With PBEsol on HSE06 geometries, we obtain for Cl on C's site next to vanadium (V, which isn't a vacancy) on Si's site in 4H-SiC (P63mc) (4H polytype, charge 0, spin 1, on the quasi-cubic site of C and the quasi-cubic site of Si, about Cs symmetry) an integrated spin density summed over all C sites of 0.15 electrons, an integrated spin density summed over all Cl sites of 0.05 electrons, an integrated spin density summed over all Si sites of 0.19 electrons and an integrated spin density summed over all V sites of 1.60 electrons.